We ran RPBE//r²SCAN+rVV10 on the reaction GeH3Cl(g) → GeH3* + Cl* (dissociative adsorption) at the two atoms of one dimer (bare Ge and bare Ge) on otherwise H-terminated Ge(001)-(2×1) (2.56 nm² slab cell) (remark: not checked against measurements) and found that its ΔE_ads before reaction (negative if bound) is 0.17 eV and its E(product) − E(separated reactants) is -1.22 eV.
When the reaction Ga-N-H* + SiH2I2 → Ga-N-SiH2I* + HI (next cycle's ligand exchange; following N-H* + GaMe3 → N-GaMe2* + CH4 and then N-GaMe2* + NH3 → N-GaMe(NH2)* + CH4 and then N-GaMe(NH2)* + NH3 → N-Ga(NH2)2* + CH4; the grafted Ga is bonded to one N and one NH2 of the surface) on (0001) surface of β-Si3N4 covered with NH2 (6.0 nm⁻²) and NH (6.0 nm⁻²) (periodic cell with a 1.50 nm² cross section) is calculated with HSE06-D3(BJ)//r²SCAN+rVV10, the computed thin-slab Eg including surface states prior to reaction is 4.24 eV, the vacuum-aligned highest occupied eigenvalue of the initial slab is -5.10 eV, the lowest unoccupied energy level of the starting slab with respect to vacuum is -0.86 eV, the computed E_LUMO − E_HOMO of the thin slab after the step (surface states counted, any volatile product removed) is 4.37 eV, the vacuum-referenced highest occupied level of the reacted slab once any volatile product has desorbed is -5.46 eV and the E_LUMO − E_vac of the slab after reaction, with any gaseous byproduct removed is -1.09 eV.
When SiC [F-43m] (in uniaxial strain normal to (100), lateral lattice held) is calculated with DFT (r2SCAN), the volumetric strain at a tensile strain of 1.2% is 1.2 %, the volumetric strain at a tensile strain of 3% is 3.0 %, the volumetric strain at a tensile strain of 6% is 6.0 %, the volumetric strain at a tensile strain of 9% is 9.0 %, the volumetric strain at a tensile strain of 12% is 12.0 % and the volumetric strain at a tensile strain of 15% is 15.0 %.
We ran RPBE on CaO [No. 225] (fully relaxed (110)[1-10] shear deformation) (remark: past the first instability in r2SCAN) and found that its shear force per unit deformed area at 14% shear strain is 6.85 GPa, its shear force per unit deformed area at 17.5% shear strain is 7.71 GPa, its shear force per unit deformed area at 21% shear strain is 8.21 GPa, its shear force per unit deformed area at 24.5% shear strain is 8.39 GPa, its shear force per unit deformed area at 28% shear strain is 8.31 GPa and its shear force per unit deformed area at 31.5% shear strain is 8.01 GPa.
When the reaction SiH4* + Cl* → SiH3* + HCl* on Si-terminated TaSi2(10-12) precovered with 9.2 Cl per nm² (simulation cell of 1.53 nm² in the surface plane) is calculated with harmonic transition-state theory on rev-vdW-DF2 (remark: this method missed its lab check on clean surfaces' barriers; the surface itself rearranges; an adsorbed state may be short-lived; the layer rearranges into a higher form than its reference, and a lower one may exist; the layer has a lower arrangement that the search missed; the barrier may be too high, as the path starts above the reactants' lowest state; may include a further rebuilding of the surface; the layer is metastable; only an estimate, as no saddle converged), the log10(kf/s⁻¹) at 200 °C, per site at unit coverages is -27.1, the log10(kf/s⁻¹) at 300 °C, per site at unit coverages is -20.7 and the log10(kf/s⁻¹) at 400 °C, per site at unit coverages is -16.1.
We ran r²SCAN+rVV10//rev-vdW-DF2 on the reaction AlH3(N(CH3)3)* → AlH2(N(CH3)3)* + H* on Al-terminated Al3Ta(110) precovered with 7.2 CH3 per nm² (1.4 nm² cell) (remark: the same calculation in rev-vdW-DF2 missed its lab check on clean surfaces' barriers; the layer has a lower arrangement that the search missed; only an estimate, as no saddle converged; the clean surface's value is doubtful) and found that its transition-state energy relative to that on the clean surface, both referenced to the gas phase is 0.34 eV.
We ran binary-encounter-Bethe (BEB) theory on G0W0 levels//ωB97X-D3(BJ) on gaseous HfI(NMe2) (name: (dimethylamido)iodohafnium) (remark: not checked against measurements) and found that its total electron ionization (EI) cross-section maximum is 20.2 Å² and its electron energy E_max at peak ionization cross section is 60 eV.
When an O atom (bonded to 1 In and 2 Ga; 3.47 Å from the defect) at an O vacancy holding two H (charge 0; as two H on metals; the missing O was bonded to 1 In, 1 Ga and 1 Zn; nearest metals Zn at 1.8 Å, Ga at 2.1 Å, In at 2.6 Å, Ga at 3.1 Å and Ga at 3.2 Å) in In-Ga-Zn oxide (amorphous, 1:2:1 metal atomic ratio) is calculated with DFT (r2SCAN) (remark: not checked against measurements; a learned potential made the glass; with the core hole its sign may differ), the initial-state O 1s core-level binding energy shift relative to the O average in the defect-free film is 0.07 eV and the change in the atom's initial-state O 1s binding energy on introducing the defect is 0.07 eV.
When a Ge vacancy near the interface of SiO2 on Si0.5Ge0.5(001) strained to Si (6.2 Å into the Si0.5Ge0.5 from interface 2, at a site bonded to 2 Ge + 2 Si) is calculated with hybrid DFT (HSE06) (remark: one site in one model; not converged with the cell's size; this method missed its lab check), the effective U for charge state 0 is 0.50 eV and the effective U for charge state -1 is 0.25 eV.
When a freestanding 1-nm-thick (0001)-oriented thin film of Cu2Al3 [No. 164] (atomic layers: 10, termination: Al on Cu (both surfaces), as-cut outer layer spacing: 0.95 Å) is calculated with RPBE on rescaled r²SCAN geometries (remark: this method missed its lab check on elements' work functions), the workfunction ϕ is 4.16 eV.
When an O atom (of a hydroxyl; neighbours Zn at 2.05 Å (which has 5 O), Zn at 2.06 Å (5 O), In at 2.21 Å (6 O); H at 0.985 Å; 0.98 Å from the defect) at interstitial H (charge -1; as a hydroxyl; nearest metals In at 2.3 Å, In at 2.5 Å, Zn at 2.5 Å, Zn at 2.6 Å and Zn at 2.7 Å) in In-Ga-Zn oxide (amorphous, 2:1:3 metal atomic ratio) is calculated with r²SCAN ΔSCF (remark: a learned potential made the glass; metals trap two of the electrons, and in HSE06 such forms are almost never as stable as charge +1; without the cell's charged background, about 0.2 eV higher per unit of positive charge), the core-electron binding energy shift ΔCEBE of O 1s from the O mean in the defect-free film is 0.65 eV.
We ran HSE06 on r²SCAN geometries on the recoil ejection of AlF from the surface of AlN (10-10) bearing one F on every topmost Al atom and one H on every topmost N atom (T = 0 K, supercell area 0.93 nm², outward normal recoil of the whole AlF species, with its Al atom 1.56 Å deeper than the topmost atom and 3 Al–N bonds to the surface) (remark: not checked against measurements) and found that its neutral AlF removal energy at frozen geometry is 9.20 eV.
We ran r²SCAN+rVV10 on initially clean Si(111)-(2×2) adatom–rest-atom surface after adsorption of 10.4 Cl atoms per nm² (lateral cell area of 1.53 nm²) (remark: a rebuilt layer, which a real surface needn't reach) and found that its mean q_Bader(Si) before modification, lifted surface Si bonded to 3 added Cl atoms is 0.13 e and its average Bader atomic charge after the modification, for lifted surface Si bonded to 3 of the added Cl is 2.22 e.
When the reaction O-H* + AlMe2(OiPr) → O-AlMe(OiPr)* + CH4 (first ligand exchange) on hydroxylated m-ZrO2(-111) (2.3 terminal OH, 2.3 bridging OH and 2.3 H2O per nm²) (1.33 nm² slab cell) is calculated with rev-vdW-DF2//r²SCAN+rVV10 (remark: not checked against measurements), the net reaction energy including product desorption, from separated reactants to separated products is -3.59 eV, the reaction energy at the most stable site found, from separated reactants to separated products is -3.62 eV, the energy of reaction from isolated reactants to adsorbed products, before any product desorbs is -3.80 eV and the ΔE_des of the gaseous product is 0.20 eV.
When Mo in place of one Al atom 2.1 Å below the Al/Ru-terminated RuAl(110) surface is calculated with rev-vdW-DF2 (remark: this method missed its lab check on pure metals), the substitutional formation energy E_form (Mo supplied by solid molybdenum, Al removed to solid aluminum) is 0.55 eV and the E_segr from a like site at 4.2 Å depth to this site (negative if exothermic) is -0.03 eV.
We ran TASK on r²SCAN+rVV10 geometries on 2H-WS2 (space group P63/mmc) with Sb replacing 1% of the S atoms (3.7×10²⁰ cm⁻³) (neutral dopants periodically arranged in the layered bulk, cell fixed to the undoped r2SCAN+rVV10 one, spin-orbit interaction omitted) (remark: not checked against measurements) and found that its energy of the conduction valley at 0.25 of the way from K to H relative to the band edge in the undoped host is 0.022 eV and its variation with doping of Ec − E_CBM for the valley at 0.25 of the way from K to H is 0.025 eV.